DFT results

rock-salt SrO supercell with 1 of its 16 Sr atoms replaced by Mg, R3m, stress-free, axes a<sub>pc</sub> ≤ b<sub>pc</sub> ≤ c<sub>pc</sub> by DFT-PBEsol (remark: not checked against measurements) -> length of lattice vector a 5.094 Å, unit-cell edge length b 5.094 Å, lattice parameter c 5.094 Å, V per formula unit 33.05 Å3, largest absolute difference between a cell angle and 90° 0.1 degrees
wurtzite Zn<sub>0.67</sub>Mg<sub>0.33</sub>O with indium substituted on 4.17% of cation sites and a compensating cation-vacancy concentration of 2.08% of cation sites, 0 GPa, Zn<sub>29</sub>Mg<sub>16</sub>In<sub>2</sub>O<sub>48</sub> quasirandom supercell, single configuration by DFT (LDA) (remark: not checked against measurements) -> unit-cell dimension a 3.238 Å, lattice constant c 5.056 Å
Y,H-codoped polar orthorhombic Hf<sub>0.5</sub>Zr<sub>0.5</sub>O<sub>2</sub> (Pca2₁) with Y on 6.25% of cation sites and H on 3.12% of anion sites, 0 GPa, Hf<sub>15</sub>Zr<sub>15</sub>Y<sub>2</sub>O<sub>62</sub>H<sub>2</sub> quasirandom supercell, single configuration by DFT-r2SCAN (remark: not checked against measurements) -> unit-cell dimension a 5.274 Å, cell parameter b 5.064 Å, lattice constant c 5.098 Å
cubic rocksalt (B1) Zn<sub>0.67</sub>Mg<sub>0.33</sub>O doped with aluminum on 12.5% of the cation sites, charge-balanced by vacancies on 6.25% of the cation sites, 0 GPa, Zn<sub>23</sub>Mg<sub>16</sub>Al<sub>6</sub>O<sub>48</sub> quasirandom supercell, single configuration by r2SCAN+rVV10 (remark: not checked against measurements) -> unit-cell dimension a 4.197 Å
rock salt-type AlN:Ga,La (4.17% Ga, 4.17% La, relative to all cations), 0 GPa, Al<sub>44</sub>Ga<sub>2</sub>La<sub>2</sub>N<sub>48</sub> quasirandom supercell, single configuration by DFT-r2SCAN (remark: not checked against measurements) -> unit-cell dimension a 4.130 Å
Sr-doped rocksalt Zn<sub>0.67</sub>Mg<sub>0.33</sub>O with 4.17% of the cation sites substituted, 0 GPa, Zn<sub>30</sub>Mg<sub>16</sub>Sr<sub>2</sub>O<sub>48</sub> quasirandom supercell, single configuration by DFT-PBEsol (remark: not checked against measurements) -> unit-cell dimension a 4.291 Å
perovskite-phase BaZrO<sub>3</sub> with Mg occupying 1 of the Ba sites in 8 formula units, stress-free, space group Amm2, pseudocubic axes a ≤ b ≤ c by DFT (LDA) (remark: not checked against measurements) -> length of lattice vector a 4.106 Å, unit-cell edge length b 4.146 Å, lattice parameter c 4.146 Å, V per formula unit 70.57 Å3, average bond angle at anions shared by neighboring octahedra 165.6 degrees, largest absolute difference between a cell angle and 90° 0.8 degrees
germanium nitride [No. 176], β-Si<sub>3</sub>N<sub>4</sub> structure by DFT-r2SCAN -> length of lattice vector a 8.057 Å, lattice parameter c 3.087 Å